GGA-PBEsol predicts that Hf2CrCd (P4/mmm) has an electronic density of states near the Fermi level (within about 0.4 eV) of 0.984 states/eV per atom, a Voigt–Reuss–Hill shear modulus of 45.65 GPa, a Hill Young's modulus EH of 121.9 GPa, a stiffness matrix element C11 of 208.1 GPa, a stiffness matrix element C12 of 84.49 GPa and a stiffness matrix element C13 of 102.7 GPa.